Calculated properties

Q: What does DFT (r2SCAN) give for Mn2Ni3Mg5O9 [P4/mmm]?
A: The largest atomic moment is 3.95 μB, the magnetisation is 0.00 T, the size of the spin polarisation at Fermi level is 0.0 % and the lead of parallel spins over the best other order is -39 meV per magnetic atom.

Q: What does DFT (r2SCAN) give for CoMnSmSiC [C2/m] (remark: 4f moments left out)?
A: The largest atomic moment is 2.45 μB, the magnetisation is 0.00 T, the size of the spin polarisation at Fermi level is 0.0 % and the lead of parallel spins over the best other order is -30 meV per magnetic atom.

Q: What does DFT (r2SCAN) give for LiGd2AsS2 [Immm]?
A: The volume is 23 Å³/atom.

Task: estimate the DFT-PBE result for Au9Mg3Gd4 [Pm-3m].
Answer: shear modulus 11 GPa and Young's modulus 32 GPa